Calculated properties

r2SCAN predicts that Ag at the W Σ3 (111) symmetric tilt GB with [11̄0] tilt axis (bcc) (most stable interstitial site, one solute atom per 0.70 nm²) (remark: this method missed its lab check) has a segregation energy from a substitutional site in bulk W (negative if bound) of -0.24 eV.